Simulation summary

BF$_{3}$/Pt(111), clean surface, undissociated, 0.94 molecules/nm²; rev-vdW-DF2 (remark: the same calculation in r2SCAN+rVV10 missed its lab check); adsorption energy, defined as E(adsorbate/surface) − E(surface) − E(free adsorbate): -0.21 eV
Si(100)-(2×1), with one H on each dimer atom, reaction Si-H* + AlH3(NMe3) → Si-AlH2(NMe3)* + H2 (ligand exchange on a hydrogen-ended surface), 1.18 nm² cell; HSE06-D3(BJ)//r²SCAN+rVV10 with a ωB97M-V cluster correction (remark: not checked against measurements; includes a rearrangement after desorption); overall kinetic barrier (largest E$_{later}$ − E$_{earlier}$ over all pairs of states, counting desorption): 1.50 eV
dissociation of adsorbed HCOOH into CHOH* and O* on Ru(0001) bearing 1.3 2,4-dimethylpentadienyl per nm², 1.59 nm² cell, dmpd: 2,4-dimethylpentadienyl; RPBE//rev-vdW-DF2 (remark: any barrier to entering the layer is left out); transition-state energy relative to the gas-phase reactant: 0.78 eV
Pt2Si (I4/mmm), in shear on (011) along [11-1], other stresses relaxed; DFT (PBEsol) (remark: not checked against measurements; the crystal gives way abruptly); engineering shear strain γ$_{m}$ corresponding to the stress maximum: 5.2 %
N-terminated rock-salt TaN(111), 7 atomic planes thick, sandwiched between CsCl-type RuAl(110), stack listed bottom to top, 8:12:8 surface unit cells, maximum strain 3%, twist between close-packed rows of successive crystals 7° then 7°; r2SCAN meta-GGA (remark: an idealized interface; a layer is distorted or partly rebuilt); net areal charge density σ$_{Bader}$ of the lower RuAl: -3.4 e/nm²; areal Bader charge density of the TaN: 6.6 e/nm²; net Bader charge per area of the upper RuAl: -3.2 e/nm²
atomic I adsorbed on Co/Si-terminated CoSi2(110); rev-vdW-DF2; change in zero-point vibrational energy (ZPVE) upon adsorption: 0.01 eV; net QTAIM charge on the adsorbate: -0.28 e; change in work function due to adsorption of one adsorbate per 1.21 nm²: -0.09 eV; maximum harmonic vibrational wavenumber of the adsorbate: 111 1/cm
ZnO (P63mc) with Lu on 1.39% of the Zn sites (5.9×10²⁰ cm⁻³), periodic array of neutral dopants, at the undoped r2SCAN lattice, no spin-orbit coupling; LAK on r²SCAN geometries (remark: not checked against measurements); number of conduction-band electrons per donor: 1
the reaction Al(CH3CH(CH2)CH3)(EtCp)* → Al(EtCp)* + CH3CH(CH2)CH3* on Al-terminated RuAl(100); harmonic transition-state theory on r²SCAN+rVV10//rev-vdW-DF2 (remark: the same calculation in rev-vdW-DF2 missed its lab check on barriers); log10 k$_{fwd}$ (s⁻¹) at 200 °C: 3.5; log10 k$_{fwd}$ (s⁻¹) at 300 °C: 5.5; log10 k$_{fwd}$ (s⁻¹) at 400 °C: 6.8; log10 k$_{b}$ (s⁻¹ per site, unit coverages) at 300 °C: 8.3